First-principles data

crystal & system & method & remark & isotropic ⁷³Ge hyperfine coupling a [MHz] & axial ⁷³Ge hyperfine coupling b (A∥ = a + 2b) [MHz] \\
\hline
quartz-type GeO$_2$ & complex formed by interstitial hydrogen and interstitial hydrogen (H$_{\mathrm{i}}$–H$_{\mathrm{i}}$), charge +1, spin 1/2, about C1 symmetry, nucleus: Ge with 4 O at 1.73 to 1.74 Å, 3.3 Å from the atom with the most spin & PBEsol on HSE06 geometries & this charge is never the stable one; the isotropic part lacks core polarization & -38.9 & -1.11 \\
diamond-cubic Ge & complex formed by substitutional carbon and a single vacancy (CGe–VGe), at the measured lattice, charge -2, spin 1, about Cs symmetry, nucleus: Ge with 4 Ge at 2.44 to 2.48 Å, 3.55 Å from the atom with the most spin, mean of 2 alike & r2SCAN on HSE06 geometries & the isotropic part lacks core polarization & -7.39 & -1.41 \\
zinc blende SiGe & complex formed by a substitutional gallium impurity at the silicon site and a substitutional gallium impurity at the silicon site (GaSi–GaSi), an ordered alloy, charge -1, spin 1/2, about C2v symmetry, nucleus: Ge with 3 Si at 2.39 to 2.40 Å and 1 Ga at 2.45 Å, 3.92 Å from the atom with the most spin, mean of 2 alike & PBEsol on HSE06 geometries & the cell is far too small for this state; the isotropic part lacks core polarization & -6.02 & -2.45 \\